KNaBeGeBr6 (space group R3, No. 146), in the unit cell of KNaBeGeCl6 by DFT (r2SCAN) (remark: doubtful) -> harmonic mean of the directional hole effective masses 2.199 m_e
Zr2Si5C7 (space group R3m, No. 160) by DFT (r2SCAN) -> density 4.029 g cm⁻³, average nearest-neighbour interatomic distance 1.927 Å, unit-cell parameter a 3.206 Å, c-axis lattice parameter 56.54 Å, ⟨d_NN⟩ (Zr site, 4-fold coordination) 2.131 Å
PdTe5 (space group C2/m, No. 12), +2% (001) biaxial strain by v2-sregTM -> DOS within ~0.2 eV of E_F 0.138 states/eV per atom
Fe5Pt2PdNi2 (space group P4/mmm, No. 123), +2.4% (100) biaxial strain by DFT (PBEsol) -> magnetic moment per atom 1.6 μB/atom
MnGe4Se5 (space group Immm) by DFT (r2SCAN) -> maximum local spin moment 4.422 Bohr magnetons
Mn3Fe2Pd (space group P3m1, No. 156), in the unit cell of Mn3Fe2Ni by DFT (PBEsol) -> elastic stiffness c13 187.6 GPa, elastic stiffness c33 616.7 GPa, elastic stiffness c44 130.8 GPa, maximum local spin moment 0.921 Bohr magnetons, Poisson's ratio (Hill) 0.299, longitudinal sound speed in the polycrystalline material 7.562 km/s
NbAu3 (space group Pmmn, No. 59) by SevenNet-0 (machine-learned potential) -> isotropic shear modulus μ (Hill approximation) 16.34 GPa, Young's modulus (Voigt–Reuss–Hill average) 47.42 GPa, Poisson's ratio (Hill) 0.451, longitudinal sound speed in the polycrystalline material 3.409 km/s, transverse wave speed c_T in a polycrystalline solid 1.014 km/s, Debye temperature from elastic constants 131.6 K
C10H10Au2Cl2N2Se2 (space group P-1) by HSE06+D3 -> calculated minimum direct energy gap 2.955 eV, harmonic mean of the directional hole effective masses 3.583 m_e
Ga5Al3As8 (space group R3m, No. 160), R3m-ordered, unlike-pair fraction 38% by hybrid DFT (HSE06) -> ΔE_f -0.5 eV/atom
MgHg2S3 (space group Cc, No. 9) by hybrid DFT (HSE06) -> calculated electronic band gap 1.6 eV
C4H6N2O2Ge (space group Pmmn, No. 59) by r²SCAN+D3(BJ) -> calculated electronic band gap 5.5 eV
CdZrN2 (space group I41/amd, No. 141) by DFT (r2SCAN) (remark: doubtful: two programs disagree under PBEsol) -> B_0 183 GPa
C3H6N10O3 (space group P1, No. 1), at p = 4 GPa by DD-r²SCANH -> calculated electronic band gap 3.0 eV
Sc4ZrN5 (space group I4/m, No. 87) by DFT (PBEsol) (remark: without LO-TO splitting) -> highest-frequency Γ mode without LO–TO splitting 575 cm-1
TbPdC2 (space group Amm2, No. 38), in the unit cell of TbNiC2 by DFT (PBEsol) -> calculated electronic band gap 0.0 eV
Rb3NiO2 (space group P42/mnm, No. 136), spins antiparallel between neighbouring (001) planes by DFT (r2SCAN) -> volume 24 Å3/atom
NaICl2 (space group P63/mmc) by MACE-MPA-0 (machine-learned potential) (remark: without LO-TO splitting) -> highest-frequency Γ mode without LO–TO splitting 327 cm-1
ErSeBr (space group Pmmn, No. 59) by r²SCAN+D3(BJ) (remark: not the ground state) -> magnetic moment per atom 1.0 μB/atom
Co2Ag2Cu3 (space group Cm, No. 8) by DFT (PBEsol) -> ΔE_f 0.2 eV/atom
CuAgB2Se4 (space group I-4), +1.5% biaxial strain in the (001) plane by hybrid DFT (HSE06) -> unit-cell parameter a 5.624 Å, c-axis lattice parameter 9.232 Å, density 5.788 g cm⁻³, average nearest-neighbour interatomic distance 2.199 Å, smallest first-neighbour distance of copper 2.506 Å, distance from Cu to its farthest first-shell neighbor 2.506 Å
Pt5Li4 (space group I4/mmm) by LAK -> DOS within ~0.2 eV of E_F 0.494 states/eV per atom
CdZrO3 (space group R-3) by hybrid DFT (HSE06) -> density 6.303 g cm⁻³, average nearest-neighbour interatomic distance 2.085 Å, unit-cell parameter a 5.542 Å, c-axis lattice parameter 14.96 Å, ⟨d_NN⟩ (Cd site, 6-fold coordination) 2.351 Å
PdPtAu7 (space group P-31m, No. 162) by PET-OMat-S (machine-learned potential) -> ΔE_f 0.0 eV/atom
Mo15Sn2Se19 (space group R-3c, No. 167), -2% (0001) biaxial strain by DFT (PBEsol) -> volume 21 Å3/atom
LaClAt2 (space group R3m, No. 160) by PET-MAD-S 1.6+D3(BJ) (machine-learned potential) -> ΔE_f -1.9 eV/atom
Sc4RuCo2Zn (space group R-3m, No. 166) by TM (remark: doubtful: it includes the strain energy of another functional's geometry) -> ΔE_f -0.4 eV/atom
Zn9Ni2Au (space group P4/mmm, No. 123) by DFT (r2SCAN) -> volume 13 Å3/atom
C10H8N2Se2 (space group P21/c, No. 14) by rVV10 -> ⟨d_NN⟩ (Se site, 2-fold coordination) 1.922 Å
Ni6SiGe (space group R-3m, No. 166), uniaxially strained by +1.5% along [0001] by DFT (r2SCAN) -> average lateral strain -0.364 %
KCdCrBr6 (space group P312), -1% biaxial strain in the (0001) plane by hybrid DFT (HSE06) -> unit-cell parameter a 6.852 Å, c-axis lattice parameter 7.413 Å, density 3.763 g cm⁻³, average nearest-neighbour interatomic distance 2.639 Å, smallest first-neighbour distance of bromine 2.520 Å, distance from Br to its farthest first-shell neighbor 2.772 Å
Pt4In3Sn (space group Fmmm), on the lattice of Pt4In3Ga by rev-vdW-DF2 -> calculated electronic band gap 0.0 eV
Cu2InGaO4 (space group P-6m2, No. 187) by MACE-MPA-0 (machine-learned potential) -> frequency of the lowest Γ-point optical mode (negative values denote imaginary frequencies) 28.98 cm-1